Computed values

When K₄AuCuAsP (Cm, No. 8) is calculated with PBEsol, the directionally averaged hole effective mass (harmonic mean) is 1.687 m_e, the shear modulus (VRH average) is 11.96 GPa, the polycrystalline Young's modulus (Hill) is 30.87 GPa, the maximum phonon frequency at Γ (simulation cell) is 332.4 cm⁻¹, the K₄AuCuAs₂–K₄AuCuP₂ mixing energy (C2/m endmembers as reference) is 0.385 meV per atom and the Poisson's ratio from the Hill-averaged bulk and shear moduli is 0.291. When Rb₄PtP₂ (C2/m, No. 12) is calculated with WC, the electronic DOS in a window of about ±0.4 eV centered on the Fermi energy is 0.706 states/eV per atom. When a neutral Ge monovacancy (site 2 of 6) in SnSi₆CGe₆ (P1, No. 1) (28-atom cell) is calculated with PBEsol (remark: doubtful: it relaxed to a cell whose proportions differ from the given one's by over 8%), the electronic DOS in a window of about ±0.4 eV centered on the Fermi energy is 0.214 states/eV per atom. When neutral antisite Y on the Nb sublattice in Y₂Nb₂C₃ (P1̄, No. 2) (35-atom cell) is calculated with BEEF-vdW, the electronic DOS in a window of about ±0.4 eV centered on the Fermi energy is 0.462 states/eV per atom. We ran LDA on CeTiGe (P4/nmm, No. 129) and found that its electronic DOS in a window of about ±0.2 eV centered on the Fermi energy is 2.585 states/eV per atom and its largest single-site spin moment (m_max) is 0.000 μB. When Zr₃GeO (Cmcm, No. 63) is calculated with SevenNet-0 (machine-learned potential), the heat of formation is -1.42 eV/atom. When Ir₃Zn (P6̄m2, No. 187) is calculated with MACE-MPA-0 (machine-learned potential), the C44 is 79.09 GPa, the Poisson's ratio from the Hill-averaged bulk and shear moduli is 0.333, the polycrystalline P-wave velocity is 4.870 km/s, the transverse sound velocity v_t of the polycrystalline aggregate is 2.435 km/s and the Debye temperature Θ_D from the average sound velocity is 334.4 K. When La₄Cs₄SeS₃Te₄ (R3m, No. 160) is calculated with PBEsol, the C33 is 54.09 GPa, the C44 is 18.37 GPa, the maximum phonon frequency at Γ (simulation cell) is 206.3 cm⁻¹, the LaCsSeTe–LaCsSTe mixing energy (R3m endmembers as reference) is 1.180 meV per atom, the Poisson's ratio from the Hill-averaged bulk and shear moduli is 0.271 and the polycrystalline P-wave velocity is 3.309 km/s.